First-principles data

methyl-functionalized amorphous SiO$_2$ (model of SiOCH) with 2.8 Si-CH$_3$/nm² and 1.4 OH/nm², reaction O-H* + HfCp(OMe)3 → O-Hf(OMe)3* + CpH (HfCp(OMe)3 = (cyclopentadienyl)trimethoxohafnium), 1.45 nm² cell by r2SCAN+rVV10 (remark: one patch of a glass that a learned potential made; the slab may have a lower form) → length of the new Hf-O bond in the product 1.97 Å